- tetragonal AuMg3Zn2 in P4/mmm, substitutional Cd on the Zn site (Cd_Zn), substituted fraction x = 1/8: PBEsol substitutional energy -0.04 eV
- CsCl-type AlPd, substitutional Ge on the Pd site (Ge_Pd), substituted fraction x = 1/16: PET-MAD-S 1.6 (machine-learned potential) substitutional energy 2.69 eV
- EuPt2 in Fd-3m, Fe substituting for Pt, 1 in 16: r2SCAN substitutional energy 1.49 eV
- cubic AlFeHfPt in F-43m, substitutional In on the Al site (In_Al), substituted fraction x = 1/8: vdW-DF2 (remark: doubtful: it includes the strain energy of another functional's geometry) substitutional energy 1.50 eV
- orthorhombic Cd5Hg3Se2Te6 in Pmm2, substitutional Br on the Te site (Br_Te) (site 2 of 4), substituted fraction x = 1/12: PBEsol (remark: doubtful) substitutional energy -0.18 eV
- monoclinic AgGaSTe in Cc, substitutional Ge on the Ga site (Ge_Ga), substituted fraction x = 1/8: optB88-vdW (remark: doubtful: it includes the strain energy of another functional's geometry) substitutional energy 1.41 eV
- cubic AlNb6V in Pm-3, substitutional Hf on the vanadium site (Hf_V), substituted fraction x = 1/4: r²SCAN+rVV10 substitutional energy 0.19 eV
- orthorhombic BaO6Sc2Zr in Pmn2_1, substitutional Y on the Ba site (Y_Ba), substituted fraction x = 1/4: SCAN+rVV10 (remark: doubtful: it includes the strain energy of another functional's geometry) substitutional energy 0.20 eV
- CdZn3Se4 in Pmm2, Li substituting for Zn (site 2 of 2), 1 in 12: LDA (remark: doubtful: it includes the strain energy of another functional's geometry) substitutional energy -0.02 eV
- trigonal Al3Cu2 in P-3m1, substitutional vanadium on the Al site (11-fold site), substituted fraction x = 1/18: HSE06 (remark: doubtful) substitutional energy 0.03 eV
- LaScAl4 in F-43m, Zr substituting for Sc, 1 in 4: HSE06 (remark: doubtful: it includes the strain energy of another functional's geometry) substitutional energy -0.03 eV
- monoclinic AlCa4Sn3 in C2/c, substitutional Zr on the Ca site (Zr_Ca), substituted fraction x = 1/16: HSE06 substitutional energy 1.48 eV
- tetragonal Al4Ni2PtRu in P4/mmm, substitutional Ag on the Pt site (Ag_Pt), substituted fraction x = 1/4: PBEsol substitutional energy 2.23 eV
- orthorhombic Al2CuIr in Cmme, substitutional Cd on the Al site (Cd_Al) (12-fold site), substituted fraction x = 1/24: r2SCAN (remark: doubtful) substitutional energy 1.66 eV
- Ti6PtAu in Pm-3, Cu substituting for Au, 1 in 4: r2SCAN substitutional energy 1.42 eV
- hexagonal BBaF2GaO3 in P6_3/m, substitutional Cd on the Ga site (Cd_Ga), substituted fraction x = 1/6: SevenNet-l3i5 (machine-learned potential) substitutional energy 3.53 eV
- ZnTiN2 in Pna21, In substituting for Ti, 1 in 8: LDA (remark: doubtful: it includes the strain energy of another functional's geometry) substitutional energy 5.49 eV
- Ti3WZn2 in P4/mmm, Hg substituting for Zn, 1 in 8: PET-MAD-S 1.6 (machine-learned potential) substitutional energy 0.41 eV
- Ga3AlBAs5 in Cm, Sn substituting for Ga (site 2 of 3), 1 in 15: HSE06 (remark: doubtful: it includes the strain energy of another functional's geometry) substitutional energy 1.87 eV
- MgCu2-type Al2La, substitutional Ga on the Al site (Ga_Al), substituted fraction x = 1/16: r2SCAN substitutional energy -0.17 eV
- D024 Pt3Ti in P6_3/mmc, substitutional Ag on the Ti site (Ag_Ti) (site 1 of 2), substituted fraction x = 1/8: PBEsol substitutional energy 4.01 eV
- Ti3MoRu2 in P4/mmm, Au substituting for Ru, 1 in 8: LDA (remark: doubtful: it includes the strain energy of another functional's geometry) substitutional energy 0.67 eV
- tetragonal Fe2GeLa2Si in P4mm, substitutional Ga on the Si site (Ga_Si), substituted fraction x = 1/4: PET-MAD-S 1.6 (machine-learned potential) substitutional energy 0.83 eV
- TiAl3-type Pd3Ta, substitutional Nb on the Ta site (Nb_Ta), substituted fraction x = 1/9: vdW-DF3-opt2 (remark: doubtful: it includes the strain energy of another functional's geometry) substitutional energy 0.18 eV
- rhombohedral Ge2N8Si3Sn in R-3m, substitutional O on the N site (O_N) (next to 1 Ge and 3 Si), substituted fraction x = 1/16: SCAN (remark: doubtful: it includes the strain energy of another functional's geometry) substitutional energy -1.63 eV
- monoclinic BiGeSe2Y4 in P2/m, substitutional P on the Bi site (P_Bi), substituted fraction x = 1/4: r2SCAN substitutional energy -1.97 eV
- trigonal Bi3S2Te in P-3m1, substitutional Se on the S site (Se_S) (6-fold site), substituted fraction x = 1/12: r²SCAN+D3(BJ) substitutional energy 0.16 eV
- Hg4ZnSeTe4 in I-4, Ga substituting for Hg, 1 in 12: PET-OMat-S (machine-learned potential) substitutional energy -0.36 eV
- ilmenite CdO3Sn, substitutional P on the Sn site (P_Sn), substituted fraction x = 1/8: PET-OMat-S (machine-learned potential) substitutional energy 0.02 eV
- trigonal MoSe2TaTe2 in P3m1, substitutional Sb on the Te site (Sb_Te) (site 1 of 4), substituted fraction x = 1/12: r²SCAN+rVV10 (remark: doubtful: it includes the strain energy of another functional's geometry) substitutional energy 1.22 eV
- Pt2Bi3Te in P-3, Pd substituting for Pt (next to 6 Bi), 1 in 12: r2SCAN substitutional energy 0.31 eV
- trigonal F6Rb2Zr in P-3m1, substitutional Cl on the F site (Cl_F), substituted fraction x = 1/18: LDA (remark: doubtful: it includes the strain energy of another functional's geometry) substitutional energy 2.54 eV